When a neutral Ge_{Si} center (next to 1 Ge and 3 Si) in ordered Si0.5Ge0.5 (space group R3m) (+2.4% equibiaxial strain in (0001) ∥ cubic {111}, supercell size: 32 atoms) is calculated with DFT-PBEsol, the mean outward shift of the defect site's first shell of neighbours is 0.041 Å and the largest shift of a host atom is 0.041 Å. When rock-salt PbSe (space group Fm-3m) is calculated with DFT-PBE, the lattice constant a is 6.218 Å. In the lab, it shows a = 6.124 Å (halite, 298 K). When the (100) surface of MgZn2S2Se (space group I-4m2) (8.0 Å film) is calculated with PBE+D3(BJ), the ionization potential is 6.0 eV. When the (110) chalcopyrite CuTlSe2 surface (thickness t = 8.3 Å) is calculated with DFT (LDA), the calculated band gap is 0.3 eV.